First-principles data

c-BN, nitrogen on the boron site ($\mathrm{N_{B}}$), charge -1, spin 1/2, about Cs symmetry, nucleus: B with 4 N at 1.55 to 1.61 Å, 3.11 Å from the atom with the most spin, mean of 2 alike by HSE06 -> boron-11 quadrupole coupling constant (QCC) 0.51 MHz, asymmetry of the EFG tensor 0.80, integrated spin magnetization in the atom's Voronoi volume 0.003 electrons, local s-channel spin population (PAW-sphere projection) 0.001 electrons, p-orbital spin population in the atom's PAW sphere 0.002 electrons
alpha-quartz SiO$_{2}$ (P3$_{2}$21, #154), sodium–boron complex ($\mathrm{Na_{i}}$–$\mathrm{B_{Si}}$), charge -1, spin 1/2, about C1 symmetry, nucleus: B with 4 O at 1.44 to 1.51 Å, part of the defect, 5.3 Å from the atom with the most spin by r²SCAN on HSE06 geometries (remark: this charge is never the stable one) -> boron-11 quadrupole coupling constant (QCC) -0.73 MHz, integrated spin magnetization in the atom's Voronoi volume 0.000 electrons
C (Fd$\bar{3}$m, #227), magnesium–boron complex ($\mathrm{Mg_{C}}$–$\mathrm{B_{C}}$), charge 0, spin 1/2, about Cs symmetry, nucleus: B with 3 C at 1.52 Å and 1 Mg at 1.88 Å, part of the defect, 3.24 Å from the atom with the most spin by HSE06 -> boron-11 quadrupole coupling constant (QCC) 5.04 MHz, asymmetry of the EFG tensor 0.01, integrated spin magnetization in the atom's Voronoi volume -0.002 electrons, local s-channel spin population (PAW-sphere projection) -0.001 electrons
hafnon (HfSiO$_{4}$), nitrogen–boron complex ($\mathrm{N_{O}}$–$\mathrm{B_{Si}}$), charge -1, spin 1/2, about Cs symmetry, nucleus: B with 3 O at 1.50 to 1.51 Å and 1 N at 1.55 Å, part of the defect, 1.55 Å from the atom with the most spin by r²SCAN on HSE06 geometries -> boron-11 quadrupole coupling constant (QCC) -0.64 MHz, integrated spin magnetization in the atom's Voronoi volume -0.004 electrons
α-GaN, boron–aluminum complex ($\mathrm{B_{Ga}}$–$\mathrm{Al_{Ga}}$), charge +1, spin 1/2, about Cs symmetry, nucleus: B with 3 N at 1.53 Å, part of the defect, 2.77 Å from the atom with the most spin by HSE06 -> boron-11 quadrupole coupling constant (QCC) 3.68 MHz, asymmetry of the EFG tensor 0.00, integrated spin magnetization in the atom's Voronoi volume 0.000 electrons, p-orbital spin population in the atom's PAW sphere -0.005 electrons
zincblende SiC, boron–boron complex ($\mathrm{B_{C}}$–$\mathrm{B_{C}}$), 3C polytype, charge -1, spin 1/2, about C2v symmetry, nucleus: B with 4 Si at 1.92 to 1.97 Å, part of the defect and with the most spin, mean of 2 alike by r²SCAN on HSE06 geometries -> boron-11 quadrupole coupling constant (QCC) 1.38 MHz, integrated spin magnetization in the atom's Voronoi volume 0.233 electrons
MgO (Fm-3m), B on Mg's site next to Li on Mg's site, charge -1, spin 1/2, about Cs symmetry, nucleus: B with 3 O at 1.51 to 1.58 Å, 1 Li at 2.50 Å and 2 Mg at 2.51 Å, part of the defect and with the most spin by HSE06 -> boron-11 quadrupole coupling constant (QCC) -1.44 MHz, asymmetry of the EFG tensor 0.53, integrated spin magnetization in the atom's Voronoi volume 0.653 electrons, local s-channel spin population (PAW-sphere projection) 0.124 electrons, p-orbital spin population in the atom's PAW sphere 0.273 electrons